First-principles data

Within LAK, Y occupying one Hf site in a monoclinic HfO2(010) stack with Mo(110) top and bottom electrodes and extra O at an areal density of 5.6 nm⁻² (3.0 Å from the electrode's outer plane at interface 1, in the monoclinic HfO2, at a site bonded to 7 O, 9.4×10¹³ per cm²) (remark: one site in one model; includes another atom's leaving its site; not checked against measurements) is found to have a formation energy at the electrode's Fermi level (against hcp Y and hcp Hf) of 0.03 eV.